Simulation summary

Au3 La2 Ni1 in Pmm2, no. 25 by r2SCAN => imaginary part of the dielectric constant due to interband transitions at 0.5 eV 56, imaginary part of the dielectric constant due to interband transitions at 0.75 eV 37, imaginary part of the dielectric constant due to interband transitions at 1 eV 27, imaginary part of the dielectric constant due to interband transitions at 1.25 eV 24, imaginary part of the dielectric constant due to interband transitions at 1.5 eV 20, imaginary part of the dielectric constant due to interband transitions at 2 eV 13
Al1 Pd5 Zr1 in P4/mmm, no. 123 by r2SCAN => imaginary part of the dielectric constant due to interband transitions at 3 eV 20, imaginary part of the dielectric constant due to interband transitions at 5 eV 7.9